| crystal | system | theory | remark | result |
|---|---|---|---|---|
| clean Mo(110) surface | reaction [C5H7O2]* + Mo(PhEt)2 → [C5H7O2]Mo(PhEt)* + PhEt (Mo(PhEt)2 = bis(ethylbenzene)molybdenum) at a full inhibitor layer of acetylacetone (enol) (bound by Hacac → C5H7O2* + ½ H2; 3.3 per nm²), 1.54 nm² supercell | optB88-vdW//r²SCAN+rVV10 | not checked against measurements; from a constrained structure, not a true saddle; the true top may be higher | transition-state energy (relative to the separated reactants) 0.71 eV; activation barrier (from the adsorbed state) 1.64 eV |
| first TS of Si-N bond scission by the H2F3⁻ ion in aqueous solution (SiF3-N(SiH3)2 cluster model of silicon nitride) | 3 further explicit waters, etchant at 1 mol/L, associative path; at this point: Si-F forms | ωB97M-V/SMD//B3LYP-D4 | - | Si-N Wiberg bond order (bond to the leaving group) 0.82; intrinsic atomic orbital charge on the central Si 2.03 e; intrinsic atomic orbital charge on the leaving N -1.35 e; Si-F Wiberg bond order (forming bond) 0.13 |
| amorphous phase of Si3N4 | reaction Si-N + H2 → Si-H + H-N of one molecule with one Si-N bond, at the transition state for one representative 1.74 Å Si–N bond, attacked Si coordinated by 4 N, leaving N by 3 Si at 109° and 130° to that bond | r²SCAN+rVV10 | a learned potential made the glass; the attacked bond doesn't fully break | Bader charge of the attacked Si 3.06 e; Bader charge of the leaving N -2.15 e; Bader charge of the molecule's attacking H -0.56 e; Bader charge of the transferred H 0.39 e |
| H out-diffusion at the Al/Ni-terminated NiAl(110) surface | hydrogen at 1.4 atoms/nm², resurfacing from the most favorable site at most 2.15 Å deep to the most favorable surface site, quantum tunneling not included | rev-vdW-DF2 + harmonic transition-state theory | not checked against measurements | log10 of the rate constant in s⁻¹ (200 °C) 9.6; log10 of the rate constant in s⁻¹ (300 °C) 10.2; log10 of the rate constant in s⁻¹ (400 °C) 10.6 |
| bare α-Al2O3(0001) | ordered monolayer of the carboxylic acid C12H24O2 (R-COOH → RCOO* + H*, R = undecyl, H* on a surface anion), 3.41 molecules per nm², 2 per cell | rev-vdW-DF2 | this kind of calculation missed its lab check; such changes were mostly too negative | change in work function on coating (the step in the vacuum level, with no band bending) -0.92 eV |
| substitutional fluorine impurity (F_O) in amorphous In-Ga-Zn-O of composition In:Ga:Zn = 4:2:3 | EF = E_CBM, chemical potentials from ½F2 and ½O2, O site with bonds of 1.88 Å to Ga, 2.05 and 2.06 Å to Zn and 2.41 Å to In before substitution | DFT-r2SCAN | a learned potential made the glass; not checked against measurements; one site in one model; in a larger cell the conduction band may take its electrons | formation energy (charge -1) 1.00 eV |
| N(CH3)2 transfer from Al(N(CH3)2)3F* to the Al-terminated RuAl(100) surface to give Al(N(CH3)2)2F* and N(CH3)2* | - | r²SCAN+rVV10//rev-vdW-DF2 | this method puts whole depositions too far uphill | reaction energy (each species adsorbed separately) -0.33 eV |
| solid W(C11H14)(CO)3 (C11H14 has SMILES CC1Cc2ccccc2C1C) | molecular crystal, space group P212121, 4 formula units per primitive cell, hypothetical packing copied from the Cr analogue | PBE0-D4//rev-vdW-DF2 | the same calculation in rev-vdW-DF2 missed its lab check on differences between like compounds | static sublimation energy (no vibrations) 113.8 kJ/mol; sublimation enthalpy at 298 K (estimated as the static energy minus 2RT) 108.9 kJ/mol; D4 dispersion part of the static sublimation energy 98.6 kJ/mol |
| α-cristobalite SiO2(101) with 4.9 single silanols per nm² | C atom (in CH3O3S; bonded to 3 H and S) of the adsorbed product of the step OH* + MeSO3H → O3SMe* + H2O, coverage 0.61 per nm² | HSE06 ΔSCF on r²SCAN+rVV10 geometries | its lab check passed, but had no case like this; the product may have lower forms | core-level C 1s binding energy (from the vacuum level of the adsorbate-free surface, calibrated to one measured line) 291.85 eV |
| a 4-layer stack of GaS in AbbA BccB CaaC AbbA stacking | sites lettered from the bottom, anions in capitals | HSE06 on r²SCAN+rVV10 geometries | not checked against measurements | valence band maximum relative to the vacuum above (at Γ) -6.277 eV; share of the valence band maximum on layer 1 from the bottom 13 %; share of the valence band maximum on layer 2 from the bottom 36 %; share of the valence band maximum on layer 3 from the bottom 38 %; share of the valence band maximum on layer 4 from the bottom 14 %; conduction band minimum relative to the vacuum above (at M) -3.728 eV |
| single Sn atom on freestanding 1H-WSe2 monolayer with one Se vacancy in the top Se layer | - | r²SCAN+rVV10 | this method missed its lab check | binding energy (at its deepest site, against the free atom, positive if bound) 3.22 eV; energy relative to the free atom (at the transition state for passing through) 3.14 eV; energy relative to bulk Sn (at its deepest site) 0.17 eV; energy relative to bulk Sn (at the transition state for passing through) 6.53 eV; energy relative to an adatom on the pristine sheet (at its deepest site) -2.24 eV; energy relative to an adatom on the pristine sheet (at the transition state for passing through) 4.12 eV |
| SiH3F(ads) → SiH2F(ads) + H(ads) on CoSi(100) with mixed Co/Si termination | - | r²SCAN+rVV10//rev-vdW-DF2 | the same calculation in rev-vdW-DF2 missed its lab check; it probably has a faster way to split; the slab's lower magnetic state isn't used | activation barrier from the adsorbed reactant 0.12 eV; energy of the transition state relative to the gas-phase reactant -1.25 eV |